SiHCl3 adsorbed on hydroxylated wurtzite ZnO(0001), with 5.6 bridging OH per nm² (coverage 0.92 per nm², intact) was studied in r2SCAN+rVV10 (remark: the slab has an unscreened polarization field; at best metastable, as a reacted form is lower in r2SCAN+rVV10; a bond of the surface opens), where its shortest Si-O bond length between adsorbate and surface equals 1.71 Å, its closest H···Cl hydrogen-bonding contact, surface O-H as donor equals 2.28 Å, its largest change in Si–Cl bond distance upon adsorption equals 0.205 Å and its largest change in Si–H bond distance upon adsorption equals 0.004 Å.